Simulation summary

compound  space group  theory  calculated spin-orbit-corrected G0W0 minimum direct gap [eV]  calculated E_g,dir − E_g (G0W0+SOC) [eV]
RbIO4  I41/amd  G0W0 from r2SCAN (with r2SCAN's spin-orbit coupling added)  6.62  0.01